| crystal | symmetry | system | functional | remark | result |
|---|---|---|---|---|---|
| DyTiSi | P4/nmm | - | r²SCAN | - | modulus of rigidity 59 GPa; modulus of elasticity in tension 147 GPa |
| K3AsSe4 | Pnma | - | r²SCAN | - | modulus of rigidity 9 GPa; modulus of elasticity in tension 22 GPa |
| tetragonal scheelite bismuth vanadate | - | start: r²SCAN | GW (G0W0 from r²SCAN) | - | calculated band gap 3.50 eV |
| Eu2Si(001) surface | Pnma | - | r²SCAN | on (001), N next to Eu, H to Eu and Si | r2SCAN dissociative adsorption energy of NH3 (adjacent fragments) -1.51 eV |
| TaBa2O5 | Pnma | - | r²SCAN | - | compression modulus 83 GPa |
| BeFe2Si | I4/mmm | - | r²SCAN | - | volume per atom 9.9 Å³ per atom |
| Ir2NbAl | Fm-3m | (211) surface | r²SCAN | perhaps lowered by a distortion | E_surf 1.39 J/m^2 |
| Ni8Si2As | C2/m | - | r²SCAN+rVV10 | - | formation energy from the elements -0.35 eV/atom |
| CdMgSi2P4 | I-4 | O_i | the study of a defect (r²SCAN, against HSE06's band edges) | - | defect formation energy at mid-gap under the most favorable growth conditions 2.30 eV; interstitial formation energy at mid-gap (elemental reference) -2.19 eV |
| InScO3 | R3c | - | HSE06 | - | calculated band gap 4.49 eV |
| Hf4O | Cmce | (221) surface | r²SCAN | - | work function φ 3.83 eV |
| Sc2Br3 | C2/m | - | HSE06 | - | calculated minimum vertical gap between the valence and conduction bands 1.27 eV; bandgap calculated with spin–orbit coupling (SOC) 1.10 eV |
| RbBa4Sb3O | I4/mcm | - | HSE06 | - | calculated band gap 1.55 eV |
| copper magnesium tin selenide | I-4 | - | the study of doping limits (r²SCAN, against HSE06's band edges) | - | upper limit of the Fermi level under n-type doping, measured down from the CBM 0.263 eV; EF − EV at the p-type doping limit 0.24 eV |
| monoclinic Nb6C5 | C2/m | - | PBEsol | - | net magnetization 0.00 μB per atom |
| MnZnTe2 | R3m | - | r²SCAN+rVV10 | - | crystal density 5.29 g/cm3; decomposition energy (negative if stable) 26 meV atom⁻¹; crystal binding energy relative to isolated atoms 3.06 eV/atom |